Simulation summary

r2SCAN run on PbC5 (space group P3m1) finished: electronic DOS in a window of about ±0.2 eV centered on the Fermi energy = 0.147 states/eV per atom
r2SCAN run on Ti3IrSi4 (space group Pm), -0.5% biaxial strain in the (001) plane finished: volume per atom = 14.3 Å³ per atom
PET-MAD-S 1.6 (machine-learned potential) run on ordered Hf0.5Ti0.5MoC2 (space group C2/m), -3% [010] uniaxial strain finished: volume per atom = 10.7 Å³ per atom
PBE run on HfV2C2Si (space group P3m1) finished: electronic DOS in a window of about ±0.2 eV centered on the Fermi energy = 0.627 states/eV per atom
PET-OMat-S (machine-learned potential) run on CsCl-type CuZr, +0.5% [110] uniaxial strain finished: volume per atom = 17.4 Å³ per atom
HSE06+D3(BJ) run on PbSnI6, 2D sheet, biaxial in-plane strain ε = +4.8% finished: theoretical energy band gap = 1.91 eV
PBEsol run on InGaAl2N4 (space group Cm), +1.2% uniaxial strain along [010] finished: elastic strain energy = 1.287 meV atom⁻¹, σ_uniaxial (tensile > 0) = 2.980 GPa
HSE06@PBE run on AlGa2P3O12 (space group C2), +3% [010] uniaxial strain finished: theoretical energy band gap = 6.50 eV
MACE-MPA-0 (machine-learned potential) run on ordered Sr0.5Ca0.5Ag2O2 (space group C2) finished: volume per atom = 18.4 Å³ per atom
HSEsol run on ordered Ba0.5Sr0.5HfO3 (space group P4/mmm) finished: theoretical minimum direct band gap = 5.361 eV
SCAN run on La3PbC (space group Pm-3m) finished: Poisson's ratio from the Hill-averaged bulk and shear moduli = 0.223, longitudinal sound velocity vl (polycrystalline) = 4.063 km/s, vt (polycrystal) = 2.426 km/s, Debye temperature ΘD from the average sound velocity = 261.5 K
PBE run on ScTaO4 (space group P21), at the lattice parameters of YTaO4 finished: average nearest-neighbor distance = 2.036 Å, mean distance d_avg of the 7 nearest atoms from the Sc site = 2.260 Å
MACE-MPA-0 (machine-learned potential) run on ordered ZnTe0.25Se0.75 (space group P-43m) (remark: without LO-TO splitting) finished: highest Γ-point phonon frequency = 186 cm-1
PBEsol run on LiMg14SbO16 (space group P4/mmm), under biaxial strain of -1.5% in the (110) plane finished: unit-cell edge length a = 8.523 Å, cell length c = 4.218 Å, ρ_calc = 3.930 g/cc, average nearest-neighbor distance = 2.049 Å, shortest Sb–neighbor distance in the first coordination shell = 2.109 Å, maximum first-shell Sb–neighbour separation r_max = 2.235 Å
rev-vdW-DF2 run on tetragonal PbTiO3 (remark: doubtful) finished: effective mass of electrons = 0.81 m_0
r2SCAN run on CdO (space group P42/mnm) finished: single-crystal elastic constant C33 = 164.5 GPa, single-crystal elastic constant C44 = 15.08 GPa, Poisson's ratio from the Hill-averaged bulk and shear moduli = 0.436
PBEsol run on KBiO2 (space group R-3m) finished: effective mass of electrons = 0.34 m_0
rigid-ion Morse (force field) run on tetragonal CaTiO3 perovskite finished: E − E(Cmcm) = 5.35 meV atom⁻¹
r2SCAN run on MgF2 (space group Pa-3), 10 GPa finished: effective mass of electrons = 0.52 m_0
PBE run on LaLi2In (space group Fm-3m), 1 GPa finished: volume per atom = 22.3 Å³ per atom
r2SCAN run on ThSbTe (space group P4/nmm), under biaxial strain of +1% in the (001) plane finished: unit-cell edge length a = 4.494 Å, cell length c = 9.098 Å, ρ_calc = 8.699 g/cc, average nearest-neighbor distance = 3.261 Å, shortest Te–neighbor distance in the first coordination shell = 3.325 Å, maximum first-shell Te–neighbour separation r_max = 3.346 Å
PBE0@PBE run on Y2AlN3 (space group P63mc), at the lattice parameters of In2AlN3 finished: theoretical minimum direct band gap = 4.722 eV
AM05 run on Cs2CuSbF6 (space group P4/mmm), 5 GPa finished: volume per atom = 17.0 Å³ per atom
HSE06 run on ordered Mo0.5W0.5S2, 2D sheet finished: theoretical minimum direct band gap = 2.374 eV